Calculated properties

FeAl [Pm-3m], (110) surface, 8.1 Å film by DFT-PBEsol → DOS within ~0.2 eV of EF 0.985 states/eV per atom, spin polarization around the Fermi energy -58.67 %, largest local spin magnetic moment μ_spin 2.178 μB
rock-salt InN [Fm-3m], (001) surface, 13.9 Å film by DFT-PBE (remark: doubtful) → DOS within ~0.2 eV of EF 0.050 states/eV per atom
(112̄0) Re₃N surface [P6̄m2], 8.4 Å thick by DFT-r2SCAN → DOS within ~0.2 eV of EF 0.573 states/eV per atom
(110) Hf₆C₅ surface [C2/m], 14.0 Å thick by DFT-PBEsol → DOS within ~0.2 eV of EF 0.359 states/eV per atom
(001) rocksalt VC surface [Fm3̄m], 4.1 Å thick by WC → DOS within ~0.2 eV of EF 0.495 states/eV per atom
Bi₃Se₄ [R3̄m] by DFT-r2SCAN → DOS within ~0.2 eV of EF 0.387 states/eV per atom
PdAuAl₄ [R3̄m] by DFT-PBE → DOS within ~0.2 eV of EF 0.344 states/eV per atom
CrNbS₂Se₂ [P2/m] by vdW-DF → DOS within ~0.2 eV of EF 0.385 states/eV per atom, spin polarization around the Fermi energy 18.70 %, largest local spin magnetic moment μ_spin 2.485 μB